DFT results

Formula & Case & Method & Remark & Result \\
\hline
HfF4(100) & ligand transfer F* + TiCl4 → Cl* + TiFCl3, which hands Cl to a top Hf atom (originally bonded to 6 F; already with 2 Cl in place of as many F), surface unit cell of 1.52 nm² & r2SCAN+rVV10 & this method missed its lab check on barriers; a higher saddle may lie on the way; other bonds change too; the barrier may be largely the molecule's release from another site; the saddle may be that of another motion & E(TS) − E(adsorbed state) 0.70 eV; ETS − E_separated reactants -0.28 eV; reverse activation energy from the adsorbed products 0.26 eV; overall barrier including desorption (largest rise from any state to a later one) 1.58 eV \\
bare β-Ga2O3(010) & etch step Cl2(g) → Cl (on 1 O) + Cl (on 2 Ga), with the surface's O-Ga formed (Cl2 breaking its Cl-Cl bond), 1.37 nm² cell & RPBE//r2SCAN+rVV10 & not checked against measurements; the surface is metastable, as it has a lower form & E_act (adsorbed reactants → TS) 0.22 eV; energy of the transition state with respect to the infinitely separated reactants 0.05 eV; back-reaction barrier 0.64 eV \\
hydroxylated m-HfO2(-111) with 2.3 terminal and 2.3 bridging OH per nm² & reaction O-H* + O-SiH2(NEt2)* → (O)2SiH2* + HNEt2 (later ligand exchange; following O-H* + SiH2(NEt2)2 → O-SiH2(NEt2)* + HNEt2; the grafted Si is bonded to one O of the surface), 1.31 nm² surface cell & rev-vdW-DF2//r2SCAN+rVV10 & r2SCAN+rVV10 missed its lab check on barriers; other bonds change too & activation energy 0.68 eV; reverse activation energy relative to the adsorbed products 0.23 eV \\
β-Si3N4(0001) surface with 6.0 F atoms and 6.0 NH groups per nm² & etch step (*N)2(*NH)SiF + FNO(g) → (*N)2SiF2 + *NH(NO) (FNO breaking the Si-N back bond (to *NH)), 1.50 nm² supercell & HSE06-D3(BJ)//r2SCAN+rVV10 & r2SCAN+rVV10 missed its lab check on barriers; a lower path may exist & E_act (adsorbed reactants → TS) 1.39 eV; energy of the transition state with respect to the infinitely separated reactants 1.13 eV; back-reaction barrier 0.37 eV; overall energy barrier (largest rise from any state to a later one) 1.39 eV \\
otherwise H-passivated diamond(001)-2×1 & reaction H(g) + Cl* → HCl(g) (abstraction by a radical) at a surface C atom, with an H-terminated C neighbour, 1.01 nm² supercell & ωB97M-V//r2SCAN+rVV10 & r2SCAN+rVV10 missed its lab check on barriers & barrier height referenced to the adsorbed state 0.30 eV; ETS − E(separated reactants) 0.34 eV; reverse activation energy from the adsorbed products 1.01 eV; overall energy barrier including desorption (largest rise from any state to a later one) 0.34 eV \\
otherwise clean GaAs(001)-β2(2×4) & reaction H2(g) + CH3* → H* + CH4(g) (exchange with a surface group; the molecule's H atom bonds to the surface group's C atom, and the rest of the molecule stays on the surface) at a surface Ga atom at the trench's edge, a neighbouring As bears H, 2.55 nm² cell & RPBE//r2SCAN+rVV10 & not checked against measurements & barrier height referenced to the adsorbed state 1.60 eV; ETS − E(separated reactants) 1.67 eV; reverse activation energy from the adsorbed products 1.53 eV; overall energy barrier including desorption (largest rise from any state to a later one) 1.67 eV \\
fluorinated α-phase Al2O3(0001) with 10.2 F per square nanometre & ligand transfer F* + Al(CH3)3 → CH3* + AlF(CH3)2, which hands CH3 to a top Al atom (originally bonded to 2 O and 2 F; already with 1 CH3 in place of as many F), surface unit cell of 1.37 nm² & HSE06-D3(BJ)//r2SCAN+rVV10 & r2SCAN+rVV10 missed its lab check on barriers; a higher saddle may lie on the way; a lower path may exist; the saddle may be that of another motion; the starting surface has a lower form & E(TS) − E(adsorbed state) 0.88 eV; ETS − E_separated reactants -0.51 eV \\
uncovered Ge(100)-p(2×2) with buckled surface dimers & reaction ZrCp(NMe2)3 → Zr(C5H5)(NMe2)2* + NMe2* (dissociative adsorption), surface cell area 1.28 nm² & HSE06-D3(BJ)//r2SCAN+rVV10 & r2SCAN+rVV10 missed its lab check on barriers; a higher saddle may lie on the way; the saddle covers only a later part of the step & activation energy relative to the initial point of the path 0.01 eV; ETS − E(separated reactants) -2.02 eV; overall energy barrier (largest rise from any state to a later one) 0.01 eV \\